DFT results

With DFT (PBEsol), we obtain for L12-ordered Au3Ag a computed band gap of 0.0 eV.